Calculations on an O atom (bonded to 3 Ga; 3.12 Å from the defect) at an O vacancy with one H 2.2 Å away (charge -1; as H on metal; the missing O was bonded to 2 Ga and 2 Zn; the metals nearest to the vacant site are Ga at 1.4 Å, Ga at 1.6 Å, Zn at 2.1 Å, Zn at 2.6 Å and Zn at 2.7 Å) in a-Ga-Zn-O (cation ratio Ga:Zn = 1:1) with r2SCAN (remark: not checked against measurements; a learned potential made the glass; metals trap two of the electrons; without the cell's charged background, about 0.2 eV higher per unit of positive charge; with the core hole its sign may differ) yield an initial-state contribution to the O 1s binding energy shift from the average over O atoms in the defect-free film of -0.63 eV and an initial-state O 1s core-level binding energy shift relative to the same atom in the defect-free structure of -0.18 eV.